First-principles data

1. Mo1 V3 W4 [P4/mmm, #123]: DFT-r2SCAN stiffness coefficient c$_{11}$ 442 GPa, stiffness coefficient c$_{12}$ 186 GPa, stiffness coefficient c$_{13}$ 180 GPa, stiffness coefficient c$_{33}$ 457 GPa, stiffness coefficient c$_{44}$ 71.9 GPa, stiffness coefficient c$_{66}$ 72.3 GPa
2. Ir1 Mo1 Ni2 [Pnma, #62]: DFT-r2SCAN density of states at the Fermi level 0.69 per eV per atom
3. Cr1 K1 Na2 O4 [I222, #23]: r²SCAN+U electric field gradient V$_{zz}$ at O -4.25 ×10²¹ V/m², η of the EFG at O 0.90, magnitude of C$_Q$(O) 2.63 MHz, frequency of the uppermost O NQR line 0.706 MHz
4. Ce1 F6 Na1 Sr1 [P3, #143]: DFT-HSE06 magnitude of the largest Ce magnetic moment within atomic spheres 0.95 μ_B
5. MgHf3Zr4N8 [R-3m]: DFT-r2SCAN unscreened free-electron (Drude) plasma energy 6.04 eV, smallest principal Drude plasma energy ħω_p 5.56 eV, lowest plasmon frequency 2.86 eV, optical transparency window width ΔE above the plasmon 0.10 eV, Q$_{LSP}$ (−ε′/ε″) at 633 nm 3.8, percentage of solar radiation absorbed by an opaque slab 23 %
6. Ca2RhN2 [C2/m]: DFT-HSE06 magnitude of the largest Rh magnetic moment within atomic spheres 0.64 μ_B, magnitude of the largest N magnetic moment within atomic spheres 0.24 μ_B
7. Cs2TlZrOF5 [I4mm]: DFT-r2SCAN splitting of the top two valence bands 0.83 eV
8. Cs2ZnSiS4 [Fddd]: r²SCAN+rVV10 electron effective mass m$_n$* (density of states) 0.87 m₀, CB effective density of states at 300 K 2e+19 cm^-3, energy separation between the two lowest conduction bands 0.14 eV, hole eff. mass 1.7 m₀, hole DOS effective mass 3.2 m₀, effective density of states for holes at T = 300 K 1.4e+20 cm^-3